First-principles data

SnMg2SiAs4 [I-4] / BEEF-vdW / bulk elastic modulus 51 GPa
In3P2As [Pmm2] / PET-OMAD-S (machine-learned potential) / bulk elastic modulus 61 GPa